Simulation summary

AgKP2O6 (space group P2_1/c); HSE; calculated VBM–CBM gap 4.78 eV
wurtzite copper(I) hydride; HSE; calculated VBM–CBM gap 1.49 eV
Na3OsH7 (space group P42/mnm); HSE; calculated VBM–CBM gap 3.92 eV
C15H14N2O3 (space group C2/c); HSE; calculated VBM–CBM gap 3.75 eV